Formula	Case	Functional	Remark	Nuclear quadrupole coupling constant C_Q of ⁶⁷Zn [MHz]
amorphous InGaZnO4 of low density (4.75 g/cm³)	Zn atom (bonded to 4 O; 3.39 Å from the defect) at interstitial H (charge +1; as a hydroxyl; nearest metals Zn at 2.4 Å, Zn at 2.4 Å, Ga at 2.7 Å, In at 2.9 Å and Zn at 3.4 Å)	HSE06 on r2SCAN geometries	such values missed their lab check; a learned potential made the glass; the sign means little, as η is near 1	-34.3